Crystal	Case	Functional	Remark	Result
N_O near the a-HfO₂/a-In₃GaZn₂O₈ interface	6.4 Å into the amorphous In3GaZn2O8 from interface 1, at a site bonded to 1 Ga + 2 In + 1 Zn	HSE	one site in one model	net spin polarization N↑ − N↓ in charge state -1 0.00 Bohr magnetons; nearest-neighbor distance of the N atom, to Ga, charge state -1 1.834 Å; intrinsic atomic orbital (IAO) partial charge of N in charge state -1 -1.11 e
a Ga vacancy near the interface of pseudomorphic Al0.5Ga0.5N on GaN(0001)	3.5 Å into the Al0.5Ga0.5N from interface 2, the N face, (000-1), of GaN against Al0.5Ga0.5N, at a site bonded to 4 N	HSE	one site in one model; a broken-symmetry spin state	net spin polarization N↑ − N↓ in charge state +1 0.00 Bohr magnetons; shortest distance between N atoms on opposite sides of the vacancy, charge state +1 3.56 Å; max. Hirshfeld spin per atom (N, q = +1) 0.74 Bohr magnetons
Si vacancy near the interface of pseudomorphic Ge on Si(001)	0.7 Å into the Si from interface 1, at a site bonded to 2 Ge + 2 Si	HSE	one site in one model	net spin polarization N↑ − N↓ in charge state 0 0.00 Bohr magnetons; shortest distance between Ge atoms on opposite sides of the vacancy, charge state 0 2.93 Å
near-interface H_i at the GaAs(001)/pseudomorphic In₀.₅Ga₀.₅P interface	4.2 Å into the GaAs from interface 1, bonded to 1 As + 1 Ga at charge +1, bonded to 1 Ga at charge -1	HSE	one site in one model	net spin polarization N↑ − N↓ in charge state -1 0.00 Bohr magnetons; nearest-neighbor distance of the H atom, to Ga, charge state -1 1.670 Å; intrinsic atomic orbital (IAO) partial charge of H in charge state -1 -0.19 e
B on Si's site with added H near the interface of nitrided SiO2 on the polar faces of 4H-SiC	3.7 Å into the 4H-SiC from interface 1, the Si face, (0001), of 4H-SiC against nitrided SiO2	HSE	one site in one model	net spin polarization N↑ − N↓ in charge state -1 1 Bohr magnetons; max. Hirshfeld spin per atom (B, q = -1) 0.19 Bohr magnetons
S-decorated O vacancy near the interface of amorphous HfO₂ on amorphous In₂O₃	6.5 Å into the amorphous In2O3 from interface 1	HSE	one site in one model	net spin polarization N↑ − N↓ in charge state +2 0.00 Bohr magnetons; nearest-neighbor distance of the S atom, to O, charge state +2 1.680 Å; intrinsic atomic orbital (IAO) partial charge of S in charge state +2 0.17 e
SiO2 on Si0.75Ge0.25(001) strained to Si	Si dangling bond (backed by two Si and one Ge, a centre of the Pb family) with added F near the interface, 0.9 Å into the Si0.75Ge0.25 from interface 1	HSE	one site in one model	net spin polarization N↑ − N↓ in charge state 0 0.00 Bohr magnetons; nearest-neighbor distance of the F atom, to Si, charge state 0 1.611 Å; intrinsic atomic orbital (IAO) partial charge of F in charge state 0 -0.54 e
an O vacancy with added SH near the interface of amorphous SiO2 on amorphous InGaZnO4	1.3 Å into the amorphous InGaZnO4 from interface 1	HSE	one site in one model; the passivant doesn't stay bonded at the defect	net spin polarization N↑ − N↓ in charge state +6 1 Bohr magnetons; max. Hirshfeld spin per atom (S, q = +6) 0.54 Bohr magnetons